First-principles data

cubic AlP; GFN1-xTB (tight binding); Vickers hardness H_V from an empirical formula: 5.721 GPa; polycrystalline longitudinal elastic wave velocity v_l: 7.316 km/s; transverse sound velocity v_t of the polycrystalline aggregate: 4.114 km/s; elastic Debye temperature θ_D: 490.2 K [experimental value: Knoop hardness = 500 kgf/mm² (zincblende), Debye temperature = 687 K (300 K)]